Simulation summary

When WMoSSe$_3$ [Cm] ([010], [100] shear strain component = +5.4%) is calculated with GFN1-xTB (tight binding), the elastic strain energy is 3.163 meV/atom and the tangential stress is 1.027 GPa.